Simulation summary

[LAK on r²SCAN geometries] InGaZnO4 in a low-density amorphous state at 5.24 g/cm³, O atom (bonded to 1 In and 2 Ga; 2.91 Å from the defect) at interstitial H (charge -1; as a hydroxyl; nearest metals Ga at 2.6 Å, In at 2.7 Å, In at 2.7 Å, In at 2.9 Å and Zn at 3.0 Å) (remark: such values missed their lab check; a learned potential made the glass; metals trap two of the electrons, and in HSE06 such forms are almost never as stable as charge +1; includes a lasting rearrangement of the glass): nuclear quadrupole coupling constant C_Q of ¹⁷O = 4.93 MHz